First-principles data

crystal  symmetry  system  method  remark  result  observed
Br6Cs2Np(111) surface  Fm-3m  12.7 Å slab  DFT (PBEsol)  -  magnetic moment 0.3 Bohr magnetons per atom  -
LaSc5Zn4  -  (101) surface slab, about 10 Å thick, orientation given in the ordered crystal's axes, with magnesium in place of the outermost scandium  r2SCAN meta-GGA  -  workfunction 3.6 eV  -
Cs2I6Po(111) surface  Fm-3m  13.5 Å slab  DFT (PBEsol)  -  E_surf 0.1 J/m²  -
MoN2Ti3(100) surface  C2/m  8.5 Å slab  PET-MAD-S 1.6 (machine-learned potential)  -  E_surf 2.0 J/m²  -
O8Sr3V2  R-3m  -  HSE06 hybrid DFT  -  calculated maximum bandgap in the neighbourhood of the Fermi energy 5.377 eV; calculated E_LUMO − E_HOMO 5.377 eV  optical gap 3.85 eV (rhombohedral, fundamental absorption boundary, optical absorption)
LaO3  Cmcm  (001) surface, 4.2 Å film  r2SCAN meta-GGA  -  average nearest-neighbor distance ⟨d_NN⟩ 1.803 angstrom; film thickness (nucleus to nucleus) 2.039 angstrom; shortest interatomic distance d_min 1.313 angstrom  -
In2GaP2As  I-4m2  neutral Li interstitial, 30-atom cell  DFT (PBEsol)  -  calculated maximum bandgap in the neighbourhood of the Fermi energy 0.420 eV; calculated E_LUMO − E_HOMO 0.000 eV  -
CrZn3Zr4(110) surface  P4/mmm  9.3 Å slab  HSE06 hybrid DFT  -  calculated bandgap 0.0 eV  -
Sc3InN4  Pmmn  (001) surface, 12.7 Å film  DFT (PBEsol)  -  workfunction 4.4 eV  -
Al  I4/mmm  ruthenium at a substitutional site (Ru_{Al}), with 6.25% ruthenium  WC+SOC  -  density of electronic states g(E) within roughly 0.4 eV on either side of the Fermi level 0.440 states/eV per atom  -
L10 MnPt  -  tin-on-platinum substitution (Sn_{Pt}), 1-in-16 replacement  HSE06 hybrid DFT  doubtful: the run may have ended in a false, metastable or unconverged electronic or spin state  density of electronic states g(E) within roughly 0.4 eV on either side of the Fermi level 0.255 states/eV per atom; largest atomic spin magnetic moment 4.408 μ_B  -
MnNi6Pd  P-6m2  -  DFT (PBEsol)  -  density of electronic states g(E) within roughly 0.4 eV on either side of the Fermi level 1.312 states/eV per atom; spin polarisation of the electronic states near the Fermi level -39.67 %; largest atomic spin magnetic moment 3.184 μ_B  -
Ca2MnO4  -  (010) film, about 14 Å thick (on the ordered crystal's own axes), with Mg for the outermost Ca  DFT (PBEsol)  -  average nearest-neighbor distance ⟨d_NN⟩ 1.992 angstrom; z_max − z_min of the atomic positions 12.29 angstrom; nearest-neighbor distance between a substituted site and the rest of the film 1.915 angstrom  -
InNiO3  R3c  (11-20) surface, 10.4 Å film  HISS  -  conduction band minimum below the vacuum level 6.5 eV  -
GeO6Si2  C2/c  gallium-on-germanium substitution (Ga_{Ge}), 1-in-4 replacement  r2SCAN meta-GGA  -  calculated maximum bandgap in the neighbourhood of the Fermi energy 5.156 eV; calculated E_LUMO − E_HOMO 0.000 eV  -
CuRbTe3(001) surface  C2/c  11.5 Å slab  r2SCAN meta-GGA  -  density of electronic states g(E) within roughly 0.2 eV on either side of the Fermi level 0.389 states/eV per atom  -